Computed values

transition-state theory on optB88-vdW//r²SCAN+rVV10 gives the reaction HfCl4 → HfCl3* + Cl* at a full inhibitor layer of benzotriazole (bound by benzotriazole + OH* → C6H4N3* + H2O; 4.2 per nm²), less one molecule per cell, on amorphous HfO2 with 6.7 OH per nm² (1.19 nm² cell, gas at 10 Pa) (remark: not checked against measurements; from a constrained structure, not a true saddle; one patch of a glass that a learned potential made; other bonds change too; the top may be a constrained point on the way into the layer; with estimated vibrations) a log10 of the back-reaction rate constant in s⁻¹ at 250 °C of 4.8.

transition-state theory on optB88-vdW//r²SCAN+rVV10 predicts that Si(NCO)4 adsorbed on amorphous Si<sub>3</sub>N<sub>4</sub>, surface groups: 4.3 NH<sub>2</sub>/nm² + 4.3 NH/nm² (1.16 nm² surface unit cell) (remark: not checked against measurements; one patch of a glass that a learned potential made; the slab has a lower form) has an Arrhenius desorption activation energy of the intact molecule at 250 °C of 0.96 eV, a log10(k<sub>des</sub>/s⁻¹) for molecular desorption at 150 °C of 8.0, a log10(k<sub>des</sub>/s⁻¹) for molecular desorption at 250 °C of 10.2, a log10(k<sub>des</sub>/s⁻¹) for molecular desorption at 350 °C of 11.7 and a log10(k<sub>des</sub>/s⁻¹) for molecular desorption at 450 °C of 12.7.

transition-state theory on HSE06-D3(BJ)//r²SCAN+rVV10 predicts that the reaction O-H* + Mo(MeCp)(CO)2(NO) → O-Mo(CO)2(NO)* + MeCpH (Mo(MeCp)(CO)2(NO) = dicarbonyl(methylcyclopentadienyl)(nitrosyl)molybdenum) at a full inhibitor layer of bis(dimethylamino)dimethylsilane (bound by SiMe2(NMe2)2 + H* → SiC4H12N* + C2H7N; 2.1 per nm²), less one molecule per cell, on a-SiO<sub>2</sub> (4.1 OH/nm²) (in-plane cell area 1.45 nm², pressure of the gas 10 Pa) (remark: not checked against measurements; a higher saddle may lie on the way; an unconfirmed saddle; one patch of a glass that a learned potential made; the reference layer relaxed to a lower form; the slab has a lower form; with estimated vibrations) has an Arrhenius activation energy of the reaction from the adsorbed state at 250 °C of 1.75 eV, a log10 of the forward rate constant from the adsorbed state (s⁻¹) at 250 °C of -4.9, a log10 of the back-reaction rate constant in s⁻¹ at 250 °C of 5.2 and a log10 of the reactive sticking coefficient at 250 °C of -15.7.

r²SCAN+rVV10 gives MoO2Cl2 adsorbed on a full inhibitor layer of hexafluoroacetylacetone (enol) (bound by Hhfac → C5HO2F6* + ½ H2; 2.8 per nm²), less one molecule per cell, on bare TiN(100) (1.78 nm² cell) (remark: its electronic state is in doubt) a shortest distance from the molecule's Cl to the surface's Ti of 2.44 Å, a shortest distance from the molecule's O to the surface's Ti of 1.88 Å, a h(Mo) of the precursor above the uppermost heavy atom of the unperturbed layer of -3.2 Å and a net QTAIM (Bader) charge of the adsorbed species of -1.17 e.

transition-state theory on r²SCAN+rVV10 predicts that the reaction Hf(MeCp)2Me2 → Hf(MeCp)Me2* + MeCp* (Hf(MeCp)2Me2 = dimethylbis(methylcyclopentadienyl)hafnium) on bare Cu(111) (1.48 nm² cell, gas at 10 Pa) (remark: this method missed its lab check on sticking probabilities; the saddle may be that of another motion; with estimated vibrations) has a log10 of the attempt frequency for reaction from the adsorbed state in s⁻¹ at 250 °C of 10.8 and a log10 of the forward rate constant from the adsorbed state (s⁻¹) at 250 °C of -1.4.

transition-state theory on r²SCAN+rVV10 gives the reaction RuCp2 → C10H9Ru* + H* (by C-H scission; RuCp2 = bis(cyclopentadienyl)ruthenium) on (0001) surface of ruthenium with all fcc hollow sites occupied by hydrogen atoms (in-plane cell area 1.01 nm², pressure of the gas 10 Pa) (remark: this method missed its lab check on sticking probabilities; another reaction may be faster) an Arrhenius activation energy of the reaction from the adsorbed state at 250 °C of 1.29 eV, a log10 of the attempt frequency for reaction from the adsorbed state in s⁻¹ at 250 °C of 12.4, a log10 of the forward rate constant from the adsorbed state (s⁻¹) at 250 °C of 0.0, a log10 of the back-reaction rate constant in s⁻¹ at 250 °C of 11.6 and a log10 of the reactive sticking coefficient at 250 °C of -10.9.

transition-state theory on r²SCAN+rVV10 gives the reaction SiH3(NiPr2) → SiH2(NiPr2)* + H* (SiH3(NiPr2) = (diisopropylamino)silane) at a full inhibitor layer of butanethiol (bound by BuSH → C4H9S* + ½ H2; 6.1 per nm²), less one molecule per cell, on pristine W(110) (in-plane cell area 1.48 nm², pressure of the gas 10 Pa) (remark: not checked against measurements; assumes that the H is carried off; from a constrained structure, not a true saddle; the reference layer relaxed to a lower form; the top may be a constrained point on the way into the layer; with estimated vibrations) a log10 of the net rate per site in s⁻¹ at 150 °C, ignoring competing reactions of -10.6, a log10 of the net rate per site in s⁻¹ at 250 °C, ignoring competing reactions of -8.9 and a log10 of the net rate per site in s⁻¹ at 350 °C, ignoring competing reactions of -7.7.

transition-state theory on optB88-vdW//r²SCAN+rVV10 gives the reaction C4H9S* + H2O → BuSH + OH* at a full inhibitor layer of butanethiol (bound by BuSH → C4H9S* + H*; 5.1 per nm²) on clean C54-TiSi<sub>2</sub>(001) (in-plane cell area 1.57 nm², pressure of the gas 10 Pa) (remark: r2SCAN+rVV10 missed its lab check on layers' densities and losses; a higher saddle may lie on the way; the loss may only thin the layer; the slab has a lower form) a log10 of the net rate per site in s⁻¹ at 150 °C, ignoring competing reactions of -2.2, a log10 of the net rate per site in s⁻¹ at 250 °C, ignoring competing reactions of -1.1, a log10 of the net rate per site in s⁻¹ at 350 °C, ignoring competing reactions of -0.7 and a log10 of the net rate per site in s⁻¹ at 450 °C, ignoring competing reactions of -0.5.